the reaction Mo((CH3)3CN)2(N(CH3)2)2* → Mo(CH3C(CH2)(CH3)N)((CH3)3CN)(N(CH3)2)2* + H* on Mo(110) precovered with 14.3 Zn per nm² (1.75 nm² cell) was studied in r2SCAN+rVV10//rev-vdW-DF2 (remark: the same calculation in rev-vdW-DF2 missed its lab check on clean surfaces' barriers), where its Ea from the adsorbed reactant equals 1.75 eV and its transition-state energy relative to the gas-phase reactant equals 0.01 eV.
Within r2SCAN meta-GGA, Ta on Ru's site at the top of the slip by 1/3[1-100] on (0001) in Ru [P63/mmc] (remark: not checked against measurements) is found to have an E_seg at the site nearest the fault plane, negative for binding of -0.361 eV and a change in fault energy per 1% of sites, estimated for a dilute random solid solution of -18.3 mJ/m².
Within r2SCAN meta-GGA, an O atom (bonded to 2 In and 1 Ga; 3.20 Å from the defect) at an O vacancy (charge 0; the missing O was bonded to 2 In and 1 Ga; nearest metals Ga at 1.8 Å, In at 2.1 Å, In at 2.6 Å, In at 3.1 Å and In at 3.2 Å) in amorphous 10:1:1 indium-gallium-zinc oxide (remark: not checked against measurements; a learned potential made the glass; it may ionize in a larger cell; with the core hole its sign may differ) is found to have a ΔEB(O 1s, initial state) with respect to the pristine-film O average of -0.14 eV and an initial-state O 1s core-level binding energy shift relative to the same atom in the defect-free structure of 0.00 eV.
the reaction AlH(CH3)2* + CuCl* → AlH(CH3)2Cl* + Cu* on the Al-terminated θ-CuAl2(001) surface was studied in harmonic transition-state theory on RPBE//rev-vdW-DF2 (remark: an adsorbate has partly split; the surface itself rearranges; no saddle, as the path falls straight to the products), where its lg(k_rev/s⁻¹) at 300 °C, site-normalised, unit coverages equals 7.9.
Within transition-state theory on HSE06-D3(BJ)//r2SCAN+rVV10, bis(ethylcyclopentadienyl)ruthenium adsorbed on a full inhibitor layer of ethanol (bound by EtOH + OH* → C2H5O* + H2O; 4.5 per nm²) on hydroxylated monoclinic ZrO2(-111) facet bearing 4.5 bridging OH groups per square nanometer (A = 1.33 nm², P = 10 Pa) (remark: not checked against measurements; with estimated vibrations) is found to have a log10 of the equilibrium fractional coverage by the intact molecule at 250 °C, ignoring reactions of -7.4.
Within ωB97M-V//r2SCAN+rVV10, In(acac)3 adsorbed on α-cristobalite SiO2(101) with 4.9 single silanols per nm² (coverage 0.61 per nm², intact) (remark: the same calculation in r2SCAN+rVV10 missed its lab check) is found to have an adsorbate binding energy Eb (more negative = stronger binding) of -1.52 eV.
The F_O–C_Al center in sapphire (Al2O3) (lowest formation energy configuration for each q) was studied in HSE06 hybrid DFT (remark: not checked against measurements), where its lowest principal elastic dipole moment at charge +2 and EF = Ev (positive sign: defect expands the lattice) equals -5.4 eV, its elastic dipole tensor, middle principal component, q = +2, EF at VBM, positive if the defect expands the lattice equals -3.9 eV and its largest eigenvalue of the defect force-dipole tensor at charge +2, with the Fermi level at the valence band edge (positive when the defect expands the lattice) equals 23.1 eV.
Within ωB97M-V/SMD//B3LYP-D4 with no outer waters, the aqueous equilibrium [Co(H2O)6]²⁺ + C6H5O7³⁻ ⇌ [Co(C6H5O7)(H2O)3]⁻ + 3 H2O (ligand, in any protonation state: citrate) (remark: this method missed its lab check; the method's mean absolute error on like measurements is 8.1 log units) is found to have a decadic logarithm of the complexation constant at 25 °C of 20.8 and a ΔrG° at 25 °C of -118.6 kJ/mol.
Within scalar-relativistic MP2, the Ne–Pt pair (neutral atoms, isolated) (zero of energy at infinitely separated atoms, lowest electronic state obtained) (remark: not checked against measurements; lacks spin-orbit coupling, which matters here) is found to have an interatomic potential energy U(r) at r = 1.5 Å of 7.052 eV, an interatomic potential energy U(r) at r = 1.6 Å of 4.247 eV, an interatomic potential energy U(r) at r = 1.8 Å of 1.613 eV, an interatomic potential energy U(r) at r = 2 Å of 0.764 eV, an interatomic potential energy U(r) at r = 2.2 Å of 0.525 eV and an interatomic potential energy U(r) at r = 2.4 Å of 0.245 eV.
Within r2SCAN + Boltzmann transport with a constant mean free path, CrB4 [No. 71] (crystal structure from r²SCAN, cell edges a, b, c in order of increasing length) (remark: this method missed its lab check; the lattice has imaginary phonons at 295 K in one or more functionals; the bands' parts of the mean Hall coefficient nearly cancel, so unequal scattering could change even its sign; so anisotropic that a polycrystal's value can lie far from the mean) is found to have an ordinary RH at 295 K (H ∥ a, low-field limit, negative if electron-like) of 6.69 ×10⁻¹⁰ m³/C, an ordinary low-field Hall coefficient RH for B ∥ b at 295 K (negative for electrons) of -3.39 ×10⁻¹⁰ m³/C, an ordinary Hall coefficient R0 in the low-field limit (T = 295 K, H ∥ c, negative for electrons) of -21.4 ×10⁻¹⁰ m³/C and an orientationally averaged weak-field ordinary Hall coefficient at 295 K of -6.04 ×10⁻¹⁰ m³/C.
Within r2SCAN meta-GGA, a Si dangling bond (backed by two Si and one O) with Al in place of the Si near the interface of HfO2/SiO2 on Si(001) (0.6 Å beneath the top (001) surface of Si in contact with SiO2, interface 1) (remark: one site in one model; shallow levels aren't counted) is found to have a thermodynamically stable charge state across the entire band gap of Si of 0.00 e.
dissociation of cyclic CH(SiCl3)CHCHCHCH* into (Cp)* + SiCl3* on Co/Si-terminated CoSi2(110) was studied in r2SCAN+rVV10//rev-vdW-DF2 (remark: the same calculation in rev-vdW-DF2 missed its lab check), where its Ea from the adsorbed reactant equals 1.98 eV and its transition-state energy relative to the gas-phase reactant equals 0.18 eV.